Crystal, Symmetry, System, Method, Remark, Result
monoclinic HfO2, P21/c, "S on O's site next to interstitial H, on the O site with 3 Hf neighbours at a mean 2.08 Å, net spin 1 μB at charge 0 and 0 μB at charge -1", r2SCAN meta-GGA, one charge is never the lowest (negative U); such values missed their lab check, emission FWHM at 0 K for electron capture in charge state 0 0.58 eV
4H-silicon carbide, P63mc, "Zn dopant on a Si site, at a hexagonal (h) Si lattice site, total spin moment 1 μB in the -1 charge state and 0 μB in the -2 charge state", DD-r2SCAN, such values missed their lab check, emission FWHM at 0 K for electron capture in charge state -1 0.40 eV; free-to-bound emission linewidth at 0 K (hole capture in charge state -2) 0.34 eV